DFT results

[DFT-LDA] LiYPdSi (F-43m) (remark: without LO-TO splitting): maximum zone-center phonon frequency (no LO-TO splitting) = 364 cm^-1
[r2SCAN meta-GGA] BaGa3Cd (I4mm) (remark: without LO-TO splitting): maximum zone-center phonon frequency (no LO-TO splitting) = 171 cm^-1